First-principles data

harmonic transition-state theory on r²SCAN+rVV10//rev-vdW-DF2 run on elementary step CH2OH* + * → CH2* + OH* on Al-terminated Al3Ti(110) (remark: the same calculation in rev-vdW-DF2 missed its lab check on barriers) finished: log10 of the forward rate constant in s⁻¹ (200 °C) = 7.0, log10 of the forward rate constant in s⁻¹ (300 °C) = 8.0, log10 of the forward rate constant in s⁻¹ (400 °C) = 8.8, log10 of the backward rate constant in s⁻¹ (300 °C, per site at unit coverages) = -6.2
harmonic transition-state theory on optB88-vdW//rev-vdW-DF2 run on elementary step CH3OH* → CH3O* + H* on F-covered Mo(110) with 7.1 preadsorbed F atoms per nm², surface cell area 1.12 nm² (remark: the same calculation in rev-vdW-DF2 missed its lab check on clean surfaces' barriers; the barrier may be too high, as the path starts above the reactants' lowest state; the layer rearranges into a higher form than its reference, and a lower one may exist) finished: log10 of the forward rate constant in s⁻¹ (200 °C) = 8.4, log10 of the forward rate constant in s⁻¹ (300 °C) = 9.3, log10 of the forward rate constant in s⁻¹ (400 °C) = 10.0, log10 of the backward rate constant in s⁻¹ (300 °C, per site at unit coverages) = -1.2
harmonic transition-state theory on optB88-vdW//rev-vdW-DF2 run on the reaction CH3C(CH3)NCCHN* → CH3C(CH2)NCCHN* + H* on Al/Co-terminated CoAl(110) (remark: the same calculation in rev-vdW-DF2 missed its lab check on barriers) finished: log10 of the forward rate constant in s⁻¹ (200 °C) = 4.3, log10 of the forward rate constant in s⁻¹ (300 °C) = 5.8, log10 of the forward rate constant in s⁻¹ (400 °C) = 6.8, log10 of the backward rate constant in s⁻¹ (300 °C, per site at unit coverages) = 5.4
harmonic transition-state theory on r²SCAN+rVV10//rev-vdW-DF2 run on loss of one H atom from adsorbed CH3OH to the N/Ti-terminated TiN(100) surface, leaving CH2OH* and H* (remark: the same calculation in rev-vdW-DF2 missed its lab check on barriers) finished: log10 of the forward rate constant in s⁻¹ (200 °C) = -3.0, log10 of the forward rate constant in s⁻¹ (300 °C) = -0.4, log10 of the forward rate constant in s⁻¹ (400 °C) = 1.4, log10 of the backward rate constant in s⁻¹ (300 °C, per site at unit coverages) = 5.8, log10 of the reaction probability per collision from the gas (300 °C) = -9.8
harmonic transition-state theory on rev-vdW-DF2 run on decomposition of adsorbed CH3C(C)NCHCHN to adsorbed CH3CC and adsorbed NCHCHN on Al/Ni-terminated NiAl(110) (remark: this method missed its lab check on barriers) finished: log10 of the forward rate constant in s⁻¹ (200 °C) = 2.5, log10 of the forward rate constant in s⁻¹ (300 °C) = 4.3, log10 of the forward rate constant in s⁻¹ (400 °C) = 5.7, log10 of the backward rate constant in s⁻¹ (300 °C, per site at unit coverages) = 3.9
harmonic transition-state theory on rev-vdW-DF2 run on decomposition of adsorbed CH3NCH to adsorbed CH3N and adsorbed CH on Al/Rh-terminated RhAl(110) (remark: this method missed its lab check on barriers) finished: log10 of the forward rate constant in s⁻¹ (200 °C) = -2.5, log10 of the forward rate constant in s⁻¹ (300 °C) = 0.2, log10 of the forward rate constant in s⁻¹ (400 °C) = 2.1, log10 of the backward rate constant in s⁻¹ (300 °C, per site at unit coverages) = 3.7
harmonic transition-state theory on rev-vdW-DF2 run on C5H5* → cyclo[CCHCHCHCH]* + H* on Ni/Si-terminated NiSi(111) (remark: this method missed its lab check on barriers) finished: log10 of the forward rate constant in s⁻¹ (200 °C) = -2.6, log10 of the forward rate constant in s⁻¹ (300 °C) = 0.2, log10 of the forward rate constant in s⁻¹ (400 °C) = 2.2, log10 of the backward rate constant in s⁻¹ (300 °C, per site at unit coverages) = 1.6
harmonic transition-state theory on RPBE//rev-vdW-DF2 run on elementary step RhCl(PF3)2* → Rh(PF3)2* + Cl* on H-covered Rh(111) with 12.7 preadsorbed H atoms per nm², surface cell area 1.57 nm² (remark: may be too fast, as any rise to the separated fragments isn't counted) finished: log10 of the forward rate constant in s⁻¹ (200 °C) = 9.6, log10 of the forward rate constant in s⁻¹ (300 °C) = 10.1, log10 of the forward rate constant in s⁻¹ (400 °C) = 10.5, log10 of the reaction probability per collision from the gas (300 °C, if the layer doesn't block it) = 0.0
harmonic transition-state theory on r²SCAN+rVV10//rev-vdW-DF2 run on the reaction Ta(N(CH3)2)2(NH2)* + H* → Ta(N(CH3)2)(NH2)* + HN(CH3)2* on N-terminated ε-TaN(10-11) (remark: the same calculation in rev-vdW-DF2 missed its lab check on barriers; the saddle is only one stage's, and another may be higher; DFT didn't follow the whole path) finished: log10 of the forward rate constant in s⁻¹ (200 °C, per site at unit coverages) = -14.0, log10 of the forward rate constant in s⁻¹ (300 °C, per site at unit coverages) = -9.2, log10 of the forward rate constant in s⁻¹ (400 °C, per site at unit coverages) = -5.7, log10 of the backward rate constant in s⁻¹ (300 °C, per site at unit coverages) = -2.8
harmonic transition-state theory on r²SCAN+rVV10//rev-vdW-DF2 run on the reaction Ru(dmbd)(CO)2* → Ru(CO)2* + dmbd* on Al-terminated RuAl(100), dmbd: 2,3-dimethylbutadiene (remark: the same calculation in rev-vdW-DF2 missed its lab check on barriers; the saddle is mainly another motion than the bond's breaking) finished: log10 of the forward rate constant in s⁻¹ (200 °C) = 2.9, log10 of the forward rate constant in s⁻¹ (300 °C) = 4.5, log10 of the forward rate constant in s⁻¹ (400 °C) = 5.7, log10 of the backward rate constant in s⁻¹ (300 °C, per site at unit coverages) = 0.1
harmonic transition-state theory on rev-vdW-DF2 run on the reaction NH3* + I* → NH2* + HI* on Ru(0001) (remark: this method missed its lab check on barriers; only an estimate, as no saddle converged) finished: log10 of the forward rate constant in s⁻¹ (200 °C, per site at unit coverages) = -9.4, log10 of the forward rate constant in s⁻¹ (300 °C, per site at unit coverages) = -5.7, log10 of the forward rate constant in s⁻¹ (400 °C, per site at unit coverages) = -3.1, log10 of the backward rate constant in s⁻¹ (300 °C, per site at unit coverages) = 12.5
harmonic transition-state theory on optB88-vdW//rev-vdW-DF2 run on cyclo[CH2CH2CH2CH2CH2]* → cyclo[CH2CH2CH2CH2CH]* + H* on the Si-terminated (10-12) surface of TaSi2 (remark: the same calculation in rev-vdW-DF2 missed its lab check on barriers; the barrier may be too low, as DFT didn't follow the whole path) finished: log10 of the forward rate constant in s⁻¹ (200 °C) = -0.7, log10 of the forward rate constant in s⁻¹ (300 °C) = 1.4, log10 of the forward rate constant in s⁻¹ (400 °C) = 3.0, log10 of the backward rate constant in s⁻¹ (300 °C, per site at unit coverages) = 1.5, log10 of the reaction probability per collision from the gas (300 °C) = -9.8
harmonic transition-state theory on r²SCAN+rVV10//rev-vdW-DF2 run on reaction Ir(acac)3* → Ir(acac)2* + acac* on Ir(111) precovered with 3.7 NH per nm², 1.61 nm² cell, acac: acetylacetonate (remark: the same calculation in rev-vdW-DF2 missed its lab check on clean surfaces' barriers; the search may have missed a lower arrangement of the layer; may be too fast, as any rise to the separated fragments isn't counted) finished: log10 of the forward rate constant in s⁻¹ (200 °C) = 0.3, log10 of the forward rate constant in s⁻¹ (300 °C) = 1.9, log10 of the forward rate constant in s⁻¹ (400 °C) = 3.1, log10 of the reaction probability per collision from the gas (300 °C, if the layer doesn't block it) = -4.8
harmonic transition-state theory on RPBE//rev-vdW-DF2 run on SiI2OH* → SiI2* + OH* on Si-terminated tetragonal WSi2(112) (remark: no saddle, as the path falls straight to the products) finished: log10 of the forward rate constant in s⁻¹ (200 °C) = 11.5, log10 of the forward rate constant in s⁻¹ (300 °C) = 11.6, log10 of the forward rate constant in s⁻¹ (400 °C) = 11.7
harmonic transition-state theory on optB88-vdW//rev-vdW-DF2 run on reaction SiClN(CH3)2(a) → SiN(CH3)2(a) + Cl(a) on IrSi(011), Si termination, b < a < c axis convention (remark: the same calculation in rev-vdW-DF2 missed its lab check on barriers) finished: log10 of the forward rate constant in s⁻¹ (200 °C) = 5.0, log10 of the forward rate constant in s⁻¹ (300 °C) = 6.3, log10 of the forward rate constant in s⁻¹ (400 °C) = 7.3, log10 of the backward rate constant in s⁻¹ (300 °C, per site at unit coverages) = 8.9
harmonic transition-state theory on r²SCAN+rVV10//rev-vdW-DF2 run on ring cleavage of surface-bound cyclo[CCHCHCHCH] to give the open-chain species CHCHCHCCH* on Cu(111) (remark: the same calculation in rev-vdW-DF2 missed its lab check on barriers) finished: log10 of the forward rate constant in s⁻¹ (200 °C) = -4.3, log10 of the forward rate constant in s⁻¹ (300 °C) = -1.3, log10 of the forward rate constant in s⁻¹ (400 °C) = 0.9, log10 of the backward rate constant in s⁻¹ (300 °C) = 3.7
harmonic transition-state theory on optB88-vdW//rev-vdW-DF2 run on the reaction SiH3CH3* → CH3* + SiH3* on Si-terminated tetragonal MoSi2(112) (remark: the same calculation in rev-vdW-DF2 missed its lab check on barriers; the surface itself rearranges) finished: log10 of the forward rate constant in s⁻¹ (200 °C) = -2.9, log10 of the forward rate constant in s⁻¹ (300 °C) = -0.5, log10 of the forward rate constant in s⁻¹ (400 °C) = 1.2, log10 of the backward rate constant in s⁻¹ (300 °C, per site at unit coverages) = -9.3, log10 of the reaction probability per collision from the gas (300 °C) = -12.1
harmonic transition-state theory on rev-vdW-DF2 run on AlH2Cl* -> AlHCl* + H* on γ-TiAl(110) with Al termination (remark: this method missed its lab check on barriers; a bond is so stretched that an adsorbate may be little more than its pieces) finished: log10 of the forward rate constant in s⁻¹ (200 °C) = 11.4, log10 of the forward rate constant in s⁻¹ (300 °C) = 11.7, log10 of the forward rate constant in s⁻¹ (400 °C) = 11.8
harmonic transition-state theory on r²SCAN+rVV10//rev-vdW-DF2 run on surface reaction CH2CH(ads) + O(ads) → C2H2(ads) + OH(ads) on W(110) (remark: the same calculation in rev-vdW-DF2 missed its lab check on barriers; a lower path, on which other bonds change too, may exist) finished: log10 of the forward rate constant in s⁻¹ (200 °C, per site at unit coverages) = -1.7, log10 of the forward rate constant in s⁻¹ (300 °C, per site at unit coverages) = 0.9, log10 of the forward rate constant in s⁻¹ (400 °C, per site at unit coverages) = 2.7, log10 of the backward rate constant in s⁻¹ (300 °C, per site at unit coverages) = 0.1
harmonic transition-state theory on rev-vdW-DF2 run on CH3C(CH3)N* → CH3C(CH2)N* + H* on Co(0001) (remark: this method missed its lab check on barriers) finished: log10 of the forward rate constant in s⁻¹ (200 °C) = 4.9, log10 of the forward rate constant in s⁻¹ (300 °C) = 6.2, log10 of the forward rate constant in s⁻¹ (400 °C) = 7.2, log10 of the backward rate constant in s⁻¹ (300 °C, per site at unit coverages) = 5.4
harmonic transition-state theory on rev-vdW-DF2 run on elementary step SiH2OH* + * → SiH2* + OH* on Si-terminated Mo3Si(110) (remark: this method missed its lab check on barriers) finished: log10 of the forward rate constant in s⁻¹ (200 °C) = 9.6, log10 of the forward rate constant in s⁻¹ (300 °C) = 10.1, log10 of the forward rate constant in s⁻¹ (400 °C) = 10.5, log10 of the backward rate constant in s⁻¹ (300 °C, per site at unit coverages) = 10.9
harmonic transition-state theory on rev-vdW-DF2 run on reaction H2* + O* → OH* + H* on Mo/N-terminated β-Mo2N(001) (remark: this method missed its lab check on barriers) finished: log10 of the forward rate constant in s⁻¹ (200 °C, per site at unit coverages) = 7.3, log10 of the forward rate constant in s⁻¹ (300 °C, per site at unit coverages) = 8.2, log10 of the forward rate constant in s⁻¹ (400 °C, per site at unit coverages) = 8.9, log10 of the backward rate constant in s⁻¹ (300 °C, per site at unit coverages) = 8.2
harmonic transition-state theory on optB88-vdW//rev-vdW-DF2 run on TaI5* + AlCl3* → AlCl3I* + TaI4* on Al3Ta(110) (Al termination) (remark: the same calculation in rev-vdW-DF2 missed its lab check on barriers; close to its periodic image, so may depend on the cell's size; further bonds break past the saddle) finished: log10 of the forward rate constant in s⁻¹ (200 °C, per site at unit coverages) = 5.6, log10 of the forward rate constant in s⁻¹ (300 °C, per site at unit coverages) = 6.7, log10 of the forward rate constant in s⁻¹ (400 °C, per site at unit coverages) = 7.5, log10 of the backward rate constant in s⁻¹ (300 °C, per site at unit coverages) = 2.3
harmonic transition-state theory on rev-vdW-DF2 run on loss of one H atom from adsorbed CH2NCHC to the Co/Si-terminated CoSi(100) surface, leaving CHNCHC* and H* (remark: this method missed its lab check on barriers) finished: log10 of the forward rate constant in s⁻¹ (200 °C) = 6.7, log10 of the forward rate constant in s⁻¹ (300 °C) = 7.9, log10 of the forward rate constant in s⁻¹ (400 °C) = 8.8, log10 of the backward rate constant in s⁻¹ (300 °C, per site at unit coverages) = 8.3